Simulation summary

Q: What does WC give for a 2D form of Hf2ZrSe3S3 (remark: doubtful: it includes the strain energy of another functional's geometry)?
A: The energy of mixing from Hf2ZrSe6 and Hf2ZrS6 as such sheets is -0.698 meV/atom.